According to r2SCAN+D3(BJ)-ATM, triclinic AgNbTaCl12 (P1, #1) has a Ta2AgCl12–Nb2AgCl12 mixing energy (P-1 endmembers as reference) of -0.034 meV atom⁻¹.